DFT results

tantalum tungsten boride TaWB2 (R-3m, #166) by GGA-PBE -> calculated energy gap 0.00 eV
sodium bismuth zirconium oxide NaBiZr2O6 (R3, #146), -2% (10-10) biaxial strain by r2SCAN meta-GGA -> volume 13.3 Å3/atom
Ti2CO2 (I-4m2, #119) by GGA-PBEsol (remark: doubtful) -> mean clamped-ion dielectric constant 8.399
SiAl7 (P4/mmm, #123) by optB86b-vdW -> ΔHf 0.05 eV atom⁻¹
Al6PAs2Sb3 (P3m1) by GGA-PBEsol -> volume 25.6 Å3/atom
Pb2MnS3 (C2/m) by GGA-PBEsol -> net magnetization 0.00 μB/atom
zircon-type ScPO4 (I41/amd), -1.5% uniaxial strain along [110] by PET-MAD-S 1.6 (machine-learned potential) -> strain energy Es 0.800 meV/atom, uniaxial stress (tension positive) -1.654 GPa
iron silicide Fe2Si5 (P4/mmm, #123) by GGA-PBE -> lattice constant a 2.683 Å, c-axis lattice parameter 25.70 Å, mass density 4.524 g/cm³, mean distance to the closest neighbouring atom 2.358 Å, smallest first-neighbour distance of iron 2.348 Å, maximum first-shell bond length around iron 2.683 Å
Pb3ZrTi2O9 (Cmm2), +4.5% shear strain between [010] and [100] by GGA-PBE (remark: doubtful) -> direction-averaged hole mass mh (harmonic mean) 0.571 m_0
intermetallic Ni3Cu3Sn2 (Pmm2, #25), -1% (001) biaxial strain by GGA-PBE -> maximum first-shell bond length around copper 2.945 Å
titanium tantalum nitride TiTaN2 (P3m1, #156), +0.8% (0001) biaxial strain by GGA-PBEsol -> near-Fermi-level density of states (DOS, window half-width ≈ 0.2 eV) 0.680 states/eV per atom, mean carrier speed at the Fermi energy 2.844 10⁵ m/s, strain energy Es 0.913 meV/atom, average in-plane stress (tensile positive) 1.992 GPa
copper indium tin oxide CuInSn2O6 (Pmm2, #25), under uniaxial strain of +2.4% in the [001] direction by GGA-PBEsol -> maximum first-shell bond length around tin 2.105 Å, average Poisson strain -0.361 %